DFT results

## orthorhombic chromium monoboride
revTPSS results
heat of formation: -0.57 eV/atom
expt.: formation enthalpy = -75.3 kJ/mol (298.15 K)

## AlB2-type zirconium boride
BLYP results
heat of formation: -0.90 eV/atom
expt.: formation enthalpy = -76 kcal/mol, or -1.1 eV/atom